DFT results

MgTaRuCu [F-43m, #216]
functional: optB86b-vdW
density of states within about 0.4 eV of the Fermi energy: 0.729 states/eV per atom

Ti2Co4GaAl [P4/mmm, #123], P4/mmm order with 67% unlike pairs
functional: DFT (PBEsol)
density of states within about 0.4 eV of the Fermi energy: 0.723 states/eV per atom
spin polarisation in the vicinity of the Fermi level: 16.60 %
max. atomic spin moment ms: 0.356 Bohr magnetons
configurational energy relative to the ordered P4/mmm structure containing 100% unlike pairs: 84.44 meV atom⁻¹

Sn4Hg4Te3Se5 [Cmm2]
functional: r2SCAN+rVV10
density of states within about 0.4 eV of the Fermi energy: 0.156 states/eV per atom

Mn8Co10NiPd [I4/mmm], +2.4% biaxial strain in the (001) plane
functional: DFT (PBEsol)
density of states within about 0.4 eV of the Fermi energy: 1.186 states/eV per atom
spin polarisation in the vicinity of the Fermi level: 21.52 %
max. atomic spin moment ms: 2.736 Bohr magnetons
E_strain: 10.14 meV atom⁻¹
avg. in-plane stress (+ = tension): 5.945 GPa

SrCaPt6Al4 [P6/mmm], on the lattice of SrCaPt6Ga4
functional: WC
remark: doubtful
density of states within about 0.4 eV of the Fermi energy: 0.266 states/eV per atom

MgCdSc3Ag [I4/mmm, #139], +2% biaxial strain in the (110) plane, other dimensions held
functional: hybrid DFT (HSE06)
density of states within about 0.4 eV of the Fermi energy: 0.607 states/eV per atom
E_strain: 8.034 meV atom⁻¹
avg. in-plane stress (+ = tension): 2.781 GPa

K2LiYb3S6 [C2/m, #12]
functional: hybrid DFT (HSE06)
remark: doubtful: a missing or small moment may come from starting with too little spin, or none
density of states within about 0.4 eV of the Fermi energy: 0.588 states/eV per atom

V6MnCo [Cmmm, #65], at 10 GPa
functional: hybrid DFT (HSE06)
density of states within about 0.4 eV of the Fermi energy: 0.599 states/eV per atom